{"compound": "a-HfO2 slab with 6.7 surface OH per nm²", "system": "reaction BuSH → SBu* + H* (by S-H scission; BuSH = butanethiol), surface cell area 1.19 nm², p = 10 Pa", "method": "transition-state theory on ωB97M-V//r2SCAN+rVV10", "remark": "r2SCAN+rVV10 missed its lab check on sticking probabilities; one patch of a glass that a learned potential made; the product can fall back, so it assumes a further step that takes 1 s; the product is barely a minimum; with estimated vibrations", "log10 of the site-normalized net reaction rate in s⁻¹ at 150 °C, with competing channels neglected": -4.8, "log10 of the site-normalized net reaction rate in s⁻¹ at 250 °C, with competing channels neglected": -6.6, "log10 of the site-normalized net reaction rate in s⁻¹ at 350 °C, with competing channels neglected": -7.8, "log10 of the site-normalized net reaction rate in s⁻¹ at 450 °C, with competing channels neglected": -8.7}
{"compound": "bare Ru(0001)", "system": "reaction C2H5O* → C2H5* + O* at a full inhibitor layer of ethanol (bound by EtOH → C2H5O* + ½ H2; 5.7 per nm²), 1.57 nm² cell", "method": "transition-state theory on rev-vdW-DF2//r2SCAN+rVV10", "remark": "r2SCAN+rVV10 missed its lab check on layers' densities and losses; the loss may only thin the layer; the product can fall back, so it assumes a further step that takes 1 s; the products may lie far above their lowest places; the reference surface relaxed to a lower form; with estimated vibrations", "log10 of the site-normalized net reaction rate in s⁻¹ at 150 °C, with competing channels neglected": -3.2, "log10 of the site-normalized net reaction rate in s⁻¹ at 250 °C, with competing channels neglected": -2.5, "log10 of the site-normalized net reaction rate in s⁻¹ at 350 °C, with competing channels neglected": -2.2, "log10 of the site-normalized net reaction rate in s⁻¹ at 450 °C, with competing channels neglected": -2.0}